Computed values

r2SCAN run on WC-type tantalum nitride, B replacing N (B_N), 1 in 18 finished: cell parameter a = 2.949 Å, cell length c = 2.885 Å, mean dopant-site bond length (CN = 6) = 2.237 Å, volume change per atom = 0.893 %
r2SCAN run on La3Cu8Zn (P3m1) finished: cell parameter a = 5.261 Å, cell length c = 8.578 Å
HSE06 run on y-yttrium disilicate, Ti replacing Y (Ti_Y), 1 in 8 finished: cell parameter a = 5.016 Å, b-axis length = 8.002 Å, cell length c = 7.320 Å, mean dopant-site bond length (CN = 7) = 2.270 Å, volume change per atom = -1.872 %
r²SCAN+D3(BJ) run on NbSe2 (P63/mmc), Pt substituting for Nb (site 2 of 2), 1 in 16 finished: cell parameter a = 3.460 Å, cell length c = 25.21 Å, mean dopant-site bond length (CN = 6) = 2.634 Å, volume change per atom = 0.278 %
r2SCAN run on Sc2Cu2Zn (P4/mbm), Ag replacing Zn (Ag_Zn), 1 in 6 finished: cell parameter a = 7.067 Å, cell length c = 3.395 Å, mean dopant-site bond length (CN = 14) = 3.107 Å, volume change per atom = 0.532 %
r2SCAN run on BaCu3O4 (Cmmm), Y replacing Ba (Y_Ba), 1 in 4 finished: cell parameter a = 5.473 Å, b-axis length = 10.96 Å, cell length c = 3.733 Å, mean dopant-site bond length (CN = 8) = 2.469 Å, volume change per atom = -6.286 %
PBEsol run on CrTaC2 (R-3m), Mn substituting for Cr, 25% Mn finished: cell parameter a = 3.072 Å, cell length c = 14.25 Å, mean dopant-site bond length (CN = 6) = 2.083 Å, volume change per atom = -0.476 %
r2SCAN run on TiNbWAl9 (Cm) finished: cell parameter a = 9.275 Å, b-axis length = 3.805 Å, cell length c = 11.40 Å